Computed values

Crystal; Case; Functional; Remark; Average length of the bonds undergoing the stretching vibration [Å]
SiO2(101) (α-cristobalite, 4.9 single silanols/nm²); "band of the symmetric N-C stretch of CH2 bonded to C and N (mixed with the Si-N stretch of N bonded to two C and Si; C-C stretch of CH3 bonded to C; one mode per cell) at the reacting site after the step O-H* + SiMe3(NEt2) → O-SiMe2(NEt2)* + CH4, 1.6 nm² cell"; PBEsol; the product may have lower forms; 1.482
O/Ru(0001) at θ = 1/4 ML, hcp hollow sites, (2×2); band of the symmetric C-H stretch of CH3 bonded to O (one mode per cell) at the reacting site after the step MeOH → OMe* + H* (MeOH dissociates at a bond to H), 1.0 nm² cell; PBEsol; the product may have lower forms; 1.103